First-principles data

At the HSE06 hybrid DFT level, Pt on Si's site next to Se on Si's site in diamond cubic Si (space group Fd-3m) (charge +1, spin 1/2, about C1 symmetry, nucleus: Pt with 3 Si at 2.32 to 2.34 Å and 1 Se at 2.52 Å, part of the defect and with the most spin) (remark: transition-metal guests' couplings missed their lab check; sensitive to the k-mesh; rough, as it's sensitive to the k-mesh; the orbital term is left out, and may be large) shows an axial hyperfine parameter b for platinum-195 (defined by A∥ = a + 2b) of 299 MHz.